Simulation summary

gas-phase Ru(CO)4 + NH3 → RuH(NH2)(CO)4 oxidative addition transition state, singlet path by ωB97X-D3(BJ) -> magnitude of the imaginary frequency 1294 cm-1, total Hirshfeld charge on the first reactant's atoms 0.16 e
gaseous TiCl4(SMe2)⁻, doublet, anion of: tetrachloro(dimethyl sulfide)titanium by ωB97X-D3(BJ) -> zero-point energy 2.264 eV
SiMe2Cl2 adsorbed on bare Si(100), with buckled dimers (p(2×2)), coverage 0.85 per nm², intact by r²SCAN+rVV10 (remark: at best metastable, as a reacted form is lower in r2SCAN+rVV10) -> deformation energy of the surface 0.09 eV, deformation energy of the adsorbate 0.08 eV, interaction energy of the deformed adsorbate and surface -0.77 eV, nonlocal dispersion term of the adsorption energy -0.28 eV
Y-doped wurtzite GaN with Y on 16.7% of cation sites, (0001) film at -3% biaxial strain, one quasi-random Ga40Y8N48 cell, uniform polarization reversal through the layered hexagonal structure by LDA -> spontaneous polarization (half the charge switched along c) 137.7 μC/cm²
dissociation of gaseous NbS into Nb and S atoms by CCSD(T)//ωB97X-D3(BJ) (remark: not checked against measurements; some of this molecule's thresholds have a large triples correction) -> bond dissociation energy at 0 K 5.48 eV
reaction W(CH3C(CH2)(CH3)N)((CH3)3CN)* → W((CH3)3CN)* + CH3C(CH2)(CH3)N* on Si-terminated tetragonal WSi2(112) by rev-vdW-DF2 (remark: the saddle has no imaginary mode on a rigid slab) -> W-N distance in the transition state (breaking bond) 3.06 Å, net Bader charge on the adsorbate in the transition state -1.85 e, zero-point correction to the forward barrier -0.04 eV
gas-phase dissociative ionization e⁻ + Sc(OMe) → Sc⁺ + OCH3 + 2 e⁻ by PBE0-D3(BJ)//ωB97X-D3(BJ) (remark: not checked against measurements) -> thermochemical threshold energy at 0 K 10.71 eV
C54 titanium digermanide, r2SCAN structure, axes a < b < c by HSE -> ballistic conductance per area (across the (111) plane) 0.523 ×10¹⁵ S/m²
gas-phase dissociative ionization e⁻ + BMe2(NHMe) → BMe(NHMe)⁺ + CH3 + 2 e⁻ by ωB97M-V//ωB97X-D3(BJ) (remark: not checked against measurements) -> thermochemical threshold energy at 0 K 10.19 eV
0.25 ML O(hcp)/Ru(0001)-(2×2), surface Ru atom (bonded to H, O and 9 Ru, and to C of the adsorbate; 1.0 Å below the adsorbate-free surface's top heavy atom) beside the adsorbed product of the step Pt(MeCp)Me3 → C9H15Pt* + H* (Pt(MeCp)Me3 dissociates at a C-H bond of the ring's methyl), coverage 0.99 per nm² by r²SCAN+rVV10 (remark: the product may have lower forms) -> bond length Ru-H 1.88 Å, bond length Ru-O 2.05 Å, shortest bond length Ru-Ru 2.56 Å, longest bond length Ru-Ru 2.88 Å, bond length Ru-C (to the adsorbate) 2.23 Å
cubic gallium arsenide, Bi_As center, neutral, 1e20 defects/cm³ by PBEsol (partly with r²SCAN force constants) + T-matrix and Boltzmann transport (remark: the same calculation in r2SCAN missed its lab check) -> lattice thermal conductivity at 200 K 29.1 W/(m K), lattice thermal conductivity at 400 K 16.1 W/(m K), lattice thermal conductivity at 600 K 11.1 W/(m K)
AlH(CH3)2 adsorbed on RhAl(110) exposing both Al and Rh atoms by detailed balance with unit sticking on RPBE//rev-vdW-DF2 (remark: the same calculation in rev-vdW-DF2 missed its lab check on binding energies; a bond is so stretched that an adsorbate may be little more than its pieces) -> log10 of the desorption rate constant in s⁻¹ (200 °C) -0.5, log10 of the desorption rate constant in s⁻¹ (300 °C) 2.5, log10 of the desorption rate constant in s⁻¹ (400 °C) 4.6
gas-phase dissociative electron attachment e⁻ + dmbd → CH3C(CH2)CCH2⁻ + CH3, parent molecule: 2,3-dimethyl-1,3-butadiene by PBE0-D3(BJ)//ωB97X-D3(BJ) (remark: not checked against measurements) -> thermochemical threshold energy at 0 K 3.10 eV
Mo(110) (clean surface), Cl atom (bonded to 3 Mo of the surface) of reacted ClF3 (split into Cl (on Mo) and 3 × F (on Mo)), coverage 0.89 per nm² by PBEsol ΔSCF on r²SCAN+rVV10 geometries (remark: not checked against measurements; other products may be lower) -> core-level Cl 2p3/2 binding-energy shift (relative to Cl bonded to 3 F in gaseous ClF3, after adding the adsorbate-free surface's work function) -8.38 eV
bare m-HfO2(-111) surface, F atom (bonded to 2 Hf of the surface) of reacted F2 (split into 2 × F (on Hf)), coverage 0.76 per nm² by PBEsol ΔSCF on r²SCAN+rVV10 geometries (remark: its lab check passed, but had no case like this; other products may be lower) -> core-level F 1s binding energy (from the vacuum level of the adsorbate-free surface, calibrated to one measured line) 689.88 eV
gas-phase ion-pair formation e⁻ + SiH3Me → SiH3⁺ + CH3⁻ + e⁻ by PBE0-D3(BJ)//ωB97X-D3(BJ) (remark: not checked against measurements) -> thermochemical threshold energy at 0 K 11.93 eV
gas-phase reaction SiF4(NH2Me) → SiF4 + MeNH2 by PBE0-D3(BJ) (remark: not checked against measurements) -> bond dissociation enthalpy at 298 K 50.9 kJ/mol, reaction entropy at 298 K and 1 bar 152 J/(mol K)
N on O's site in amorphous In-Ga-Zn oxide (In:Ga:Zn = 1:4:1), at an O site originally bonded to Ga at 1.83 Å, Ga at 1.87 Å, In at 2.25 Å by HSE (remark: a learned potential made the glass; not checked against measurements, and a related check on crystals missed; one site in one model) -> transition level above valence band (+1/-1) 1.97 eV
amorphous HfO2/amorphous Al2O3 heterostructure, O atom (bonded to 2 Hf at 1.91 to 1.98 Å with an angle of 155°; 3.1 Å into the amorphous HfO2 from the interface) in a stack by HSE (remark: one small model of the interface) -> intrinsic-atomic-orbital (IAO) charge of O (ground state) -0.71 e
CH3-functionalized a-SiO2 with 4.1 Si-CH3 sites per nm², C atom (in a molecule with no bond to the surface; bonded to 2 H and 2 C) of intact adsorbed Si(nPr)(OMe)3, coverage 0.69 per nm² by HSE06 ΔSCF on r²SCAN+rVV10 geometries (remark: not checked against measurements; one small patch, and a learned potential made the glass) -> core-level C 1s binding-energy shift (relative to C bonded to 2 H and 2 C in gaseous Si(nPr)(OMe)3) -0.98 eV
In- and Ta-codoped o-Hf0.5Zr0.5O2 (Pca2₁), In at 6.25% and Ta at 6.25% of the cation sublattice, stress-free, one quasi-random Hf14Zr14In2Ta2O64 cell, uniform polarization reversal through the tetragonal structure by GGA-PBEsol (remark: not checked against measurements) -> switching barrier 56.4 meV per formula unit, energy of the reversed state relative to the start, with the dopants left in place -1.8 meV per formula unit, spontaneous polarization (half the charge switched along c) 54.0 μC/cm²
[Sr(C3H2O4)(H2O)6](aq), square antiprismatic, singlet, ligand bound by 2 carboxyl O; ligand, in any protonation state: malonate by B3LYP-D4/C-PCM with no outer waters -> shortest bond length from Sr to the ligand's carboxyl O 2.588 Å, longest bond length from Sr to the ligand's carboxyl O 2.596 Å, shortest bond length from Sr to water 2.601 Å, longest bond length from Sr to water 2.671 Å
amorphous phase of In-Ga-Zn-O with 2:3:1 cation stoichiometry, Ga atom (neighbours O at 1.85, 1.86, 1.86 and 1.86 Å; nearest metal Zn at 2.99 Å; 2.24 Å from the defect) at an O vacancy (charge +2; the missing O was bonded to 1 In, 2 Ga and 1 Zn; nearest metals Ga at 1.9 Å, Ga at 2.2 Å, Zn at 2.3 Å, In at 2.7 Å and Ga at 3.0 Å) by LAK on r²SCAN geometries (remark: such values missed their lab check; a learned potential made the glass) -> quadrupole coupling C_Q of ⁷¹Ga 16.6 MHz, field-gradient asymmetry η 0.72
reaction Cu(CH3CH(CH2)CH3)* → Cu(CH3C(CH2)CH3)* + H* on Al-terminated θ-CuAl2(001) by optB88-vdW//rev-vdW-DF2 (remark: this method puts whole depositions too far uphill) -> reaction energy (each species adsorbed separately) 0.13 eV